First-principles data

* Mg3La3TlGa2 (space group P-6): PBEsol (remark: doubtful: it includes the strain energy of another functional's geometry) mixing enthalpy with respect to P-62m MgLaTl and P-62m MgLaGa 10.22 meV/atom